Compound & System & Method & Remark & Change in formation energy at +1% strain under uniaxial stress along [110] in the most favourable orientation (charge 0) [meV] \\
\hline
zinc-blende SiGe & mercury incorporated on the silicon sublattice, chemically ordered alloy, most stable configuration at every charge state & HSE06 & the spin is unsure; it may have changed its form; not checked against measurements & -94 \\